Calculated properties

When a neutral silicon-site vacancy (next to 2 Si) in Y$_3$Si$_4$ (space group Cmcm) (28-atom host supercell) is calculated with r²SCAN, the max. displacement of host atoms is 0.096 Å. When a neutral rubidium-site vacancy in RbNa$_2$Au$_3$Bi$_2$ (space group R-3m) (32-atom host supercell) is calculated with HSE06, the calculated widest DOS gap near the Fermi level E$_F$ is 0.478 eV and the calculated gap between the highest occupied and lowest unoccupied levels is 0.000 eV.